First-principles data

## Ag2CdGeTe4 [Pc, No. 7], temperature: 600, bands: hse06, carriers: holes, doping: 19
r2SCAN's bands fitted to HSE06's (with spin-orbit coupling) results
band gap of the bands used, in HSE06 with spin-orbit coupling: 0.73 eV